We ran r²SCAN and r²SCAN+rVV10 on monoclinic As2Se3 (P21/c) and found that its highest longitudinal-optic (LO) polar mode frequency is 281 cm⁻¹.